Simulation summary

ordered Hf0.6Zr0.4Se1.2Te0.8 (space group P3m1), Sn on the Zr site (site 1 of 2), 1 in 6 by PET-OMat-S (machine-learned potential) (remark: doubtful: it includes the strain energy of another functional's geometry) → substitution energy E_sub 3.1 eV
YAuAl (space group Pnma), Ga on the Au site, 1 in 8 by r2SCAN+SOC (remark: doubtful: it includes the strain energy of another functional's geometry) → substitution energy E_sub 0.8 eV
MgSn3 (space group I4/mmm), In on the Sn site (site 2 of 2), 1 in 24 by DFT-r2SCAN → substitution energy E_sub -0.3 eV
Cd8S3Se5 (space group P3m1), Sb substituting for Se (site 2 of 5), 1 in 15 by PET-OMat-S (machine-learned potential) → substitution energy E_sub 2.1 eV
Ca2CoC2N2 (space group C2/c), Ni on the Co site, 1 in 4 by PET-OMat-S (machine-learned potential) → substitution energy E_sub 0.5 eV
Mg2ScCu (space group C2/m), Li substituting for Mg (12-fold site), 1 in 16 by DFT-HSE06 → substitution energy E_sub 0.3 eV
In7P2As4Sb (space group Cm), Ga on the In site (site 7 of 7), 1 in 21 by TM (remark: doubtful: it includes the strain energy of another functional's geometry) → substitution energy E_sub -0.2 eV
HfTaNbC3 (space group P3m1), Si on the C site (site 5 of 6), 1 in 24 by DFT-PBEsol → substitution energy E_sub 2.4 eV
La4Ti3O12 (space group R-3), Ta on the Ti site (site 2 of 2), 1 in 6 by DFT-PBEsol → substitution energy E_sub 1.4 eV
4H-germanium (space group P63/mmc), Br substitutional (site 2 of 2), 1 in 32 by MACE-MPA-0 (machine-learned potential) (remark: doubtful: the cell, or its vacuum, may be too small for this result) → substitution energy E_sub 1.3 eV
CaWO4 (calcium tungstate) (space group C2/c), Co on the W site, 1 in 4 by DFT-PBEsol (remark: doubtful) → substitution energy E_sub 8.3 eV
Nb2V2C3 (space group R3m), N on the C site (site 1 of 3), 1 in 12 by DFT-r2SCAN → substitution energy E_sub -1.2 eV
La4GePTe2 (space group P2/m), Se on the P site, 1 in 4 by r2SCAN+SOC (remark: doubtful: it includes the strain energy of another functional's geometry) → substitution energy E_sub -0.9 eV
Ti2Ge (space group I4/mmm), Pb substituting for Ge, 1 in 10 by DFT-PBEsol → substitution energy E_sub 2.0 eV
ordered AlAs0.75Sb0.25 (space group I-42m), P on the As site (site 1 of 2), 1 in 15 by DFT (LDA) (remark: doubtful: it includes the strain energy of another functional's geometry) → substitution energy E_sub -0.1 eV
LaScC (space group Pmmn), Y on the La site, 1 in 12 by DFT-r2SCAN → substitution energy E_sub -0.2 eV
ordered Cd0.75Zn0.25Se0.75Te0.25 (space group R3m), Cl on the Te site, 1 in 4 by DFT-HSE06 (remark: doubtful: it includes the strain energy of another functional's geometry) → substitution energy E_sub 0.5 eV
BaRh2SnAs (space group I4mm), Sb substituting for As, 1 in 5 by optB88-vdW (remark: doubtful: it includes the strain energy of another functional's geometry) → substitution energy E_sub 0.9 eV
YSc2In3N6 (space group Pmmm), Si on the N site (next to 4 In and 2 Sc), 1 in 24 by DFT-PBEsol → substitution energy E_sub 4.6 eV
Sc4AsTe3 (space group Cmmm), Si on the As site, 1 in 4 by r2SCAN+D3(BJ)-ATM → substitution energy E_sub 1.3 eV
ordered GaP0.125As0.875 (space group R3), Si on the Ga site (site 2 of 4), 1 in 16 by DFT (LDA) → substitution energy E_sub 0.9 eV
WMoRhAl5 (space group P4/mmm), Cd substituting for Al (next to 6 Al, 2 Mo, 2 Rh and 2 W), 1 in 20 by DFT-r2SCAN → substitution energy E_sub 1.6 eV
Y4ZrSi3 (space group P-31m), Nb on the Zr site, 1 in 4 by SevenNet-0 (machine-learned potential) → substitution energy E_sub 0.8 eV
KLaTi2O6 (space group P4/mmm), N on the O site (site 3 of 3), 1 in 24 by DFT-r2SCAN → substitution energy E_sub 5.6 eV
ordered Mg0.5Cd0.25Zn0.25Se (space group P3m1), Sb on the Cd site, 1 in 4 by DFT-r2SCAN → substitution energy E_sub 3.0 eV
CsCl-type NiMn, Zn on the Ni site, 1 in 16 by DFT-r2SCAN → substitution energy E_sub 0.4 eV
Nb2AuC (space group P63/mmc), B on the C site, 1 in 8 by r2SCAN-L (remark: doubtful: it includes the strain energy of another functional's geometry) → substitution energy E_sub 0.4 eV
ordered In0.5Ga0.5Se (space group Pmm2), Cd on the Ga site (site 2 of 2), 1 in 8 by MACE-MPA-0+D3(BJ) (machine-learned potential) → substitution energy E_sub 0.6 eV
PdAgF4 (space group C2/c), Se on the F site (2-fold site), 1 in 16 by DFT-r2SCAN → substitution energy E_sub 1.3 eV
K2PbHgCl6 (space group R3), Sr on the K site (site 2 of 2), 1 in 6 by DFT-PBEsol → substitution energy E_sub -1.5 eV
AgCuHgSiSe4 (space group I-4), Cd on the Hg site, 1 in 4 by DFT-HSE06 (remark: doubtful: it includes the strain energy of another functional's geometry) → substitution energy E_sub -0.9 eV
alpha-GeTe (space group R3m), In substituting for Ge, 1 in 27 by MACE-MPA-0 (machine-learned potential) → substitution energy E_sub -0.3 eV